DFT results

r²SCAN run on argutite (germanium dioxide), C(O) defect finished: carbon Bader net charge at a total defect charge of +6 = 2.32 e, carbon Bader net charge at a total defect charge of +4 = 1.19 e